Simulation summary

r2SCAN gives Fe$_2$Co$_2$Ge (space group R$\bar{3}$m, rhombohedral) a heat of formation of -0.1 eV/atom.